- Hf<sub>5</sub>Sn<sub>3</sub> intermetallic (P6<sub>3</sub>/mcm), (11-22) surface plane: r²SCAN vacuum work function 3.95 eV
- Sc3NiPt2 (P-3m1), (21-32) surface, no spin: r²SCAN vacuum work function 3.42 eV
- LN-type ZnTiO<sub>3</sub>: r2SCAN+U modulus of elasticity in shear 82 GPa, Young's modulus 217 GPa
- aluminum oxide (AlO) (P6<sub>3</sub>/mmc): HSE06 calculated band gap 1.64 eV